## carbon-doped oxide (SiCOH) with two CH3 for every three Si (amorphous Si27C18O45H54 model), one triplet O2 molecule, site of lowest insertion energy in one supercell, nearest atom of the unperturbed glass 2.82 Å from its center, tightest contact O–H 2.61 Å
PBE0-D3(BJ) on r²SCAN+rVV10 geometries results
remark: not checked against measurements; the glass is a bond-switching model; the search can miss sites where the gas takes an electron or reacts
solution energy (relative to the free gas, negative if bound): -0.20 eV

## interstitial Mo in amorphous AlN, q = 0, average of the lowest-energy sites of the cells
HSE06 on r²SCAN geometries results
remark: not checked against measurements; a learned potential made the glass
solution energy relative to an isolated Mo atom: -2.01 eV

## interstitial Ru in amorphous GeSe2, q = 0, average of the lowest-energy sites of the cells
DFT (r2SCAN) results
remark: not checked against measurements; a learned potential made the glass; the guest binds to a flaw of the glass in some cells
dissolution energy relative to bulk Ru: -0.34 eV
solution energy relative to an isolated Ru atom: -6.62 eV

## interstitial Cu in amorphous Ta50C25N25, starting positions at the largest voids, after relaxation, mean over sites
PBEsol on r²SCAN geometries results
remark: not checked against measurements; a learned potential made the glass
dissolution energy relative to bulk Cu: 0.44 eV